Computed values

AgCl₇Cs₂ (space group I4/mmm, No. 139); GGA-PBEsol; second-order elastic constant C33 36.81 GPa; second-order elastic constant C44 3.74 GPa; ν_H 0.315
AsLaPt (space group I4₁md, No. 109); GGA-PBEsol; second-order elastic constant C33 215.8 GPa; second-order elastic constant C44 35.53 GPa; ν_H 0.344; v_L (polycrystal) 4.108 km/s; isotropic aggregate V_S 2.003 km/s; Debye temperature Θ_D from the average sound velocity 238.8 K
AuCu₄Sc₅ (space group P4/mmm, No. 123); GGA-PBEsol; second-order elastic constant C33 142.9 GPa; second-order elastic constant C44 54.18 GPa; ν_H 0.310; v_L (polycrystal) 4.929 km/s; isotropic aggregate V_S 2.584 km/s; Debye temperature Θ_D from the average sound velocity 334.5 K
HfMgZn (space group P4/nmm, No. 129); BEEF-vdW; second-order elastic constant C33 83.00 GPa; second-order elastic constant C44 65.62 GPa; ν_H 0.254; v_L (polycrystal) 3.948 km/s; isotropic aggregate V_S 2.269 km/s; Debye temperature Θ_D from the average sound velocity 278.1 K
GeK₂MgS₄ (space group I4̄2m, No. 121); GGA-PBEsol; second-order elastic constant C33 94.71 GPa; second-order elastic constant C44 11.97 GPa; ν_H 0.265; v_L (polycrystal) 4.302 km/s; isotropic aggregate V_S 2.433 km/s; Debye temperature Θ_D from the average sound velocity 282.9 K
Al₂LaPd₅ (space group I4/mmm, No. 139); GGA-PBEsol; second-order elastic constant C33 189.2 GPa; second-order elastic constant C44 57.51 GPa; ν_H 0.336; v_L (polycrystal) 4.723 km/s; isotropic aggregate V_S 2.345 km/s; Debye temperature Θ_D from the average sound velocity 310.2 K
Ag8Ge (space group I4/mmm); GGA-PBEsol; second-order elastic constant C33 138.1 GPa; second-order elastic constant C44 47.46 GPa; ν_H 0.380; v_L (polycrystal) 3.868 km/s; isotropic aggregate V_S 1.701 km/s; Debye temperature Θ_D from the average sound velocity 223.7 K
Mo₄NiTa₅ (space group P4/mmm, No. 123); GGA-PBEsol; second-order elastic constant C33 384.2 GPa; second-order elastic constant C44 59.97 GPa; ν_H 0.352; v_L (polycrystal) 4.943 km/s; isotropic aggregate V_S 2.364 km/s; Debye temperature Θ_D from the average sound velocity 314.7 K
Hf2ZrCo3 (space group P4/mmm); GGA-PBEsol (remark: doubtful); second-order elastic constant C33 215.5 GPa; largest atomic spin magnetic moment 0.611 μB
CN₂Nb₃ (space group P6̄2m, No. 189); GGA-PBEsol; second-order elastic constant C33 813.4 GPa; second-order elastic constant C44 182.1 GPa; ν_H 0.244; v_L (polycrystal) 8.470 km/s; isotropic aggregate V_S 4.928 km/s; Debye temperature Θ_D from the average sound velocity 736.0 K
Ag₂IrY₃ (space group P3̄m1, No. 164); GGA-PBEsol; second-order elastic constant C33 152.3 GPa; second-order elastic constant C44 35.54 GPa; ν_H 0.333; v_L (polycrystal) 4.080 km/s; isotropic aggregate V_S 2.041 km/s; Debye temperature Θ_D from the average sound velocity 245.1 K
HfTi2C2 (space group R-3m); GGA-PBEsol; second-order elastic constant C33 278.9 GPa; second-order elastic constant C44 23.53 GPa; ν_H 0.311
Ag₂RuV (space group P4/nmm, No. 129); GGA-PBEsol; second-order elastic constant C33 181.4 GPa; second-order elastic constant C44 74.20 GPa; ν_H 0.318; v_L (polycrystal) 4.902 km/s; isotropic aggregate V_S 2.531 km/s; Debye temperature Θ_D from the average sound velocity 341.9 K
Fe₃ScTi₂ (space group P4/mmm, No. 123); GGA-PBEsol; second-order elastic constant C33 332.8 GPa; second-order elastic constant C44 65.05 GPa; ν_H 0.294; v_L (polycrystal) 6.651 km/s; isotropic aggregate V_S 3.594 km/s; Debye temperature Θ_D from the average sound velocity 507.4 K
Al₂Mg₂Se₃Te₂ (space group P3̄m1, No. 164); rVV10; second-order elastic constant C33 55.16 GPa; second-order elastic constant C44 12.28 GPa; ν_H 0.272
Cl₅Cs₂Ni (space group I4mm, No. 107); GGA-PBEsol; second-order elastic constant C33 18.82 GPa; second-order elastic constant C44 7.49 GPa; largest atomic spin magnetic moment 0.646 μB; ν_H 0.281; v_L (polycrystal) 2.429 km/s; isotropic aggregate V_S 1.341 km/s
Al₂C₄NbTi₅ (space group P3̄m1, No. 164); GGA-PBEsol; second-order elastic constant C33 294.6 GPa; second-order elastic constant C44 132.9 GPa; ν_H 0.196
Ag₂AuMg₃ (space group P4/mmm, No. 123); GGA-PBEsol; second-order elastic constant C33 98.49 GPa; second-order elastic constant C44 60.26 GPa; ν_H 0.305; v_L (polycrystal) 4.053 km/s; isotropic aggregate V_S 2.148 km/s; Debye temperature Θ_D from the average sound velocity 275.1 K
LaSiZn (space group I4̄m2, No. 119); GGA-PBEsol; second-order elastic constant C33 181.7 GPa; second-order elastic constant C44 61.70 GPa; ν_H 0.212; v_L (polycrystal) 5.202 km/s; isotropic aggregate V_S 3.145 km/s; Debye temperature Θ_D from the average sound velocity 371.9 K
Ga₂Y (space group P6/mmm, No. 191); GGA-PBEsol; second-order elastic constant C33 103.9 GPa; second-order elastic constant C44 63.37 GPa; ν_H 0.203; v_L (polycrystal) 5.093 km/s; isotropic aggregate V_S 3.107 km/s; Debye temperature Θ_D from the average sound velocity 375.1 K
C₂Hf₂NTa (space group P3m1, No. 156); GGA-PBEsol; second-order elastic constant C33 501.4 GPa; second-order elastic constant C44 216.9 GPa; ν_H 0.222; v_L (polycrystal) 6.267 km/s; isotropic aggregate V_S 3.748 km/s; Debye temperature Θ_D from the average sound velocity 546.0 K
Ga₂Se₄Te (space group I4/m, No. 87); GGA-PBEsol; second-order elastic constant C33 83.55 GPa; second-order elastic constant C44 17.65 GPa; maximum zone-centre vibrational frequency of the computational cell 279.2 cm-1; ν_H 0.150; v_L (polycrystal) 3.059 km/s; isotropic aggregate V_S 1.964 km/s
Mo₂NbTaW₄ (space group P4̄m2, No. 115); GGA-PBEsol; second-order elastic constant C33 480.7 GPa; second-order elastic constant C44 110.2 GPa; ν_H 0.306
Zn3V2O8 (space group R-3m); HISS; second-order elastic constant C33 260.2 GPa; second-order elastic constant C44 56.35 GPa; maximum zone-centre vibrational frequency of the computational cell 934.3 cm-1; ν_H 0.327; v_L (polycrystal) 6.579 km/s; isotropic aggregate V_S 3.333 km/s
Ga₄Pt₃Sr (space group P4/mmm, No. 123); BEEF-vdW; second-order elastic constant C33 112.3 GPa; second-order elastic constant C44 23.87 GPa; ν_H 0.390
CaGa₄Ti₂ (space group I4/mmm, No. 139); r2SCAN meta-GGA; second-order elastic constant C33 107.7 GPa; second-order elastic constant C44 57.90 GPa; ν_H 0.256; v_L (polycrystal) 5.328 km/s; isotropic aggregate V_S 3.050 km/s; Debye temperature Θ_D from the average sound velocity 386.9 K
Pb₈Ru (space group P6̄2m, No. 189); r2SCAN meta-GGA; second-order elastic constant C33 57.94 GPa; second-order elastic constant C44 13.75 GPa; ν_H 0.405; v_L (polycrystal) 2.229 km/s; isotropic aggregate V_S 0.890 km/s; Debye temperature Θ_D from the average sound velocity 98.19 K
dihafnium silicide (space group P6̄2m, No. 189); HSE06 hybrid DFT; second-order elastic constant C33 210.3 GPa; second-order elastic constant C44 111.2 GPa; ν_H 0.232; v_L (polycrystal) 4.927 km/s; isotropic aggregate V_S 2.911 km/s; Debye temperature Θ_D from the average sound velocity 359.9 K
CoGa₃La₃Sn₂ (space group P6̄2m, No. 189); GGA-PBEsol; second-order elastic constant C33 126.7 GPa; second-order elastic constant C44 60.36 GPa; ν_H 0.273; v_L (polycrystal) 4.009 km/s; isotropic aggregate V_S 2.241 km/s; Debye temperature Θ_D from the average sound velocity 259.8 K
Ir4Cu (space group I4/m); GGA-PBEsol; second-order elastic constant C33 524.7 GPa; second-order elastic constant C44 212.2 GPa; ν_H 0.278
AlBaO₈P₂ (space group P3̄m1, No. 164); r2SCAN meta-GGA; second-order elastic constant C33 89.51 GPa; second-order elastic constant C44 40.80 GPa; ν_H 0.259; v_L (polycrystal) 6.409 km/s; isotropic aggregate V_S 3.653 km/s; Debye temperature Θ_D from the average sound velocity 507.5 K
CuGe₂IrLa (space group I4̄m2, No. 119); GGA-PBEsol; second-order elastic constant C33 172.4 GPa; second-order elastic constant C44 57.10 GPa; ν_H 0.347; v_L (polycrystal) 4.238 km/s; isotropic aggregate V_S 2.053 km/s; Debye temperature Θ_D from the average sound velocity 261.6 K